Calculated properties

compound & symmetry & case & functional & mean distance to the nearest neighbour [Å] & distance between the film's outermost nuclei [Å] & shortest distance between two atoms [Å] \\
\hline
rock salt HfC(001) surface & Fm-3m & d$_{slab}$ = 6.9 Å & DFT (PBEsol) & 2.263 & 4.605 & 2.224 \\